DFT-r2SCAN gives LiTaIrAl (No. 216) a bulk modulus of 191 GPa.

r²SCAN+rVV10 predicts that the (110) surface of Cs2MgGeTe4 (I-42m) has a surface energy of 0.26 J/m2.